Calculated properties

ordered Cd<sub>0.25</sub>Hg<sub>0.75</sub>Br<sub>2</sub> in Pmm2
functional: MACE-MPA-0+D3(BJ) (machine-learned potential)
energy of formation: -0.80 eV per atom

Al<sub>4</sub>Te<sub>2</sub>SeS, I replacing S in a sheet, 1 of 4 replaced
functional: DFT-PBEsol
work function: 3.91 eV

PdNiGe2 in Pmc21
functional: DFT-r2SCAN
energy of formation: -0.34 eV per atom

nisbite (NiSb<sub>2</sub>), (010) face, 9.4 Å thick film
functional: DFT (LDA)
surface energy: 1.02 J/m²

TiTaSi<sub>2</sub> in Immm, (100) face, 7.1 Å thick film
functional: PW91
remark: doubtful: it includes the strain energy of another functional's geometry
surface energy: 1.94 J/m²

LuInAl2O6 in R3
functional: MACE-MPA-0 (machine-learned potential)
energy of formation: -2.92 eV per atom

ordered InTe<sub>0.5</sub>Se<sub>0.5</sub> in P3m1, freestanding sheet, number of layers: 2
functional: rev-vdW-DF2
electron affinity: 4.66 eV

K4CuAlF8 in C2/m
functional: SevenNet-l3i5 (machine-learned potential)
shear modulus (Hill average): 14.52 GPa
Young's modulus (Hill average): 37.85 GPa

Ni<sub>3</sub>S<sub>2</sub>, thin film exposing the (10-11) face, thickness ≈ 12 Å, Ga substituted for the outermost Ni
functional: AM05
work function: 4.14 eV

CoNiSi<sub>4</sub> in P4/mmm, (101) face, 12.4 Å thick film
functional: DFT-PBE
mean distance to the nearest neighbour: 2.305 Å
distance between the film's outermost nuclei: 10.72 Å
shortest distance between two atoms: 2.273 Å

BaHfAl<sub>4</sub> in R3m, neutral interstitial Ba, biaxially strained by +1% in the (111) plane, supercell of 24 atoms, pure-element chemical potentials
functional: DFT-PBEsol
remark: doubtful: it includes the strain energy of another functional's geometry
defect formation energy: 4.48 eV

Remeika phase La<sub>3</sub>Co<sub>4</sub>Sn<sub>13</sub>
functional: DFT-r2SCAN
energy of formation: -0.32 eV per atom

BiSb3S3Te3, neutral S vacancy (next to 2 Bi and 1 Sb) in a sheet, 20-atom cell
functional: DFT-r2SCAN
remark: doubtful
electron affinity: 4.33 eV

In<sub>2</sub>BAs<sub>3</sub> in Imm2, (100) face, 3.9 Å thick film
functional: DFT-r2SCAN
surface energy: 0.38 J/m²

monoclinic GaAlO<sub>3</sub>, (100) face, 11.8 Å thick film
functional: DFT-PBE
electron affinity: 3.85 eV

ZnSiN<sub>2</sub> in P3m1
functional: GLLB-SC
mean electron mass: 0.27 electron masses